1. cubic diamond (C), nitrogen-vacancy (NV) center (N_{C}–V_{C}), in the lowest-energy configuration along its migration path: GGA-PBEsol (remark: a rival form or path lies close; the same calculation in r2SCAN missed its lab check) lowest eigenvalue of the elastic dipole tensor in charge state -1, with the Fermi level at the VBM (positive for lattice expansion) -4.3 eV, intermediate principal value of the elastic dipole tensor (positive = expansive) for charge state -1, Fermi level at the VBM -4.3 eV, maximum eigenvalue of the elastic dipole tensor P_ij for q = -1 and E_F = E_VBM (positive = expansive) 7.4 eV
2. hexagonal La₂O₃, Si-Si pair (Si_{La}–Si_{La}), ground-state configuration in each charge state: HSE (remark: not checked against measurements) minimum principal component of the elastic dipole tensor for q = 0 (positive = expansive) -14.9 eV, P_2 (q = 0), elastic dipole tensor eigenvalue with P_1 ≤ P_2 ≤ P_3 (positive for expansion) -11.2 eV, elastic dipole tensor, max. principal value (q = 0, > 0 for expansion) 2.4 eV
3. monoclinic HfO2 (P21/c), Sc on Hf's site next to Ta on Hf's site, in its lowest form at each charge: DD-r²SCAN (remark: the supercell may bias an open shell's anisotropy; not checked against measurements) lowest eigenvalue of the elastic dipole tensor in charge state -1, with the Fermi level at the VBM (positive for lattice expansion) -4.8 eV, intermediate principal value of the elastic dipole tensor (positive = expansive) for charge state -1, Fermi level at the VBM -2.4 eV, maximum eigenvalue of the elastic dipole tensor P_ij for q = -1 and E_F = E_VBM (positive = expansive) 2.7 eV
4. β-SiC, O-vacancy pair (O_{C}–V_{Si}), ground-state configuration in each charge state: DD-r²SCAN (remark: not checked against measurements) lowest eigenvalue of the elastic dipole tensor in charge state -1, with the Fermi level at the VBM (positive for lattice expansion) -6.1 eV, intermediate principal value of the elastic dipole tensor (positive = expansive) for charge state -1, Fermi level at the VBM 0.6 eV, maximum eigenvalue of the elastic dipole tensor P_ij for q = -1 and E_F = E_VBM (positive = expansive) 3.0 eV